First-principles data

| formula | space group | system | functional | remark | result |
|---|---|---|---|---|---|
| orthorhombic GaIn<sub>2</sub>As<sub>3</sub>(100) surface | Imm2, #44 | 6.3 Å film | PBE+D3 | - | calculated minimum direct energy gap 0.821 eV |
| tetragonal LaSi<sub>2</sub>TaO<sub>8</sub>(100) surface | I-4m2, #119 | 6.9 Å film | PBE | - | VBM depth below vacuum 7.18 eV |
| trigonal ZrTi<sub>2</sub>SSe<sub>5</sub> | P3m1, #156 | neutral S on the Se site (site 4 of 5), 36-atom cell | PBE+D3(BJ) | - | electronic density of states near the Fermi level (within about 0.4 eV) 0.259 states/eV per atom |
| orthorhombic SrCO<sub>3</sub> (strontium carbonate) | Pnma, #62 | (110) facet, 8.4 Å film | PBE | - | calculated minimum direct energy gap 3.129 eV |
| orthorhombic Cd<sub>2</sub>SeTe | Pmn2<sub>1</sub>, #31 | Bi substitutional on Te, 12.5% Bi | HSEsol | - | calculated widest band gap in the vicinity of the Fermi level 0.266 eV; calculated energy gap between occupied and unoccupied states 0.266 eV; net spin magnetization integrated over the cell 0.999 μB; max. atomic spin moment m<sub>s</sub> 0.390 μB |
| monoclinic Si<sub>6</sub>C<sub>3</sub>SnGe<sub>2</sub>(010) surface | Cm, #8 | 5.4 Å film | r2SCAN+SOC | - | work function 5.31 eV |
| trigonal PtTiSe<sub>2</sub>Te<sub>2</sub> | P-3m1, #164 | Bi substitutional on Pt, 1 in 4 | PBEsol | doubtful: it includes the strain energy of another functional's geometry | substitutional energy 2.22 eV |
| B2 RuHf(110) surface | Pm-3m, #221 | 13.6 Å film | PBE | doubtful: it includes the strain energy of another functional's geometry | surface formation energy 2.34 J/m² |